formula  space group  theory  remark  net spin moment [μB/atom]
ScMoSi  P-62m  r2SCAN  the magnetic order is undecided  0.2
CuAg2AsS4  I-4, No. 82  r²SCAN+rVV10  -  0.0
Sn3SrO2F10  C2/m, No. 12  r2SCAN  -  0.0
potassium tetraborate  P-1, No. 2  PBE0  -  0.0
lithium hafnium tungsten oxide Li2HfWO6  R3, No. 146  r2SCAN  -  0.0
ordered CdSe0.5S0.5  I-42d, No. 122  r2SCAN  -  0.0
thallium tantalum oxide Tl3TaO4  P6_3, No. 173  r2SCAN  -  0.0
cobalt gallium germanide Co4Ga3Ge  R3, No. 146  r2SCAN  -  0.4